Simulation summary

| Formula | Space group | Case | Functional | Remark | Electron effective mass [m_0] |
|---|---|---|---|---|---|
| monoclinic Nb1 O5 V1 | Cm | - | PBE+U | - | 1.47 |
| orthorhombic As1 O4 P1 | Pnma | - | PBE+rVV10L | - | 1.19 |
| Cd5S2SeTe2 | I-4m2 | - | DFT-LDA | - | 0.06 |
| monoclinic disodium carbonate | C2/m | (010)-plane biaxial strain: +1% | DFT (PBEsol) | - | 0.62 |
| YLuAl2O6 | P-3m1 | - | mBJ | - | 0.47 |
| Cd2Zn3S5 | R3m | -2% biaxial strain in the (11-20) plane | WC | - | 0.16 |
| orthorhombic Ge1 O8 Si1 Sn2 | Pmmm | - | rSCAN | - | 0.25 |
| LaTe2I2 | - | sheet, on the lattice of HfTe2I2 | DFT (PBEsol) | - | 1.40 |
| TlAg3Se2 | C2/m | - | DFT (r2SCAN) | - | 0.33 |
| beta-Ge3N4 | P63/m | +2.4% uniaxial strain along [0001], other dimensions held | DFT (PBE) | - | 0.22 |
| hexagonal La2O3 | P-3m1 | -2% uniaxial strain along [0001] | r2SCAN+D3(BJ) | - | 1.25 |
| tetragonal Hf1 O6 Pb2 Ti1 | P4mm | (001)-plane biaxial strain: +2% | DFT (PBE) | doubtful | 1.08 |